Simulation summary

* SrCa2MoN4 (Pmn21), at 2 GPa: PBEsol m_e* 0.87 m_0
* NaLi2AcBi2 (#164): r²SCAN m_e* 0.41 m_0
* 2H-gallium(III) arsenide, +1.8% shear strain between [0001] and [1-100]: r²SCAN+D4 m_e* 0.06 m_0; vs observed: unstrained GaAs (phase not stated): electron mass = 0.067 m_e (zone centre)
* AgSbF4 (P4/mmm): PBEsol m_e* 0.48 m_0
* K2TlPO4 (#44), +1.5% biaxial strain in the (001) plane, other dimensions held: PBEsol (remark: doubtful) m_e* 0.94 m_0
* AlGaPbBr6 (#146), +1% uniaxial strain along [11-20], other dimensions held: r²SCAN+D3(BJ) (remark: doubtful: the result may have an error that comes from the set-up or the analysis) m_e* 1.97 m_0
* Ca4Bi2O (#139): r²SCAN m_e* 0.24 m_0
* NaBi2TaO6 (R3), R3 order with 50% unlike pairs: r²SCAN m_e* 1.31 m_0
* BaSrCl4 (#123), +2.4% biaxial strain in the (110) plane: LDA m_e* 0.43 m_0
* BaMoO4 (I41/a), at 16 GPa: HSE06 m_e* 1.71 m_0
* LiIn2GaI4 (P2/m): r²SCAN m_e* 0.28 m_0
* MgPb3Se2Te2 (Cmmm): optB88-vdW (remark: doubtful) m_e* 0.24 m_0
* LaYO3 (lanthanum yttrium oxide) (#74), +2% biaxial strain in the (100) plane, other dimensions held: PBEsol m_e* 0.66 m_0
* KNaTa2O6 (#38): vdW-DF-C09 (remark: doubtful) m_e* 0.39 m_0
* ScGa2AlN4 (#6): GLLB-SC m_e* 0.29 m_0
* SiCl3 (#148): r²SCAN+D3(BJ) m_e* 1.44 m_0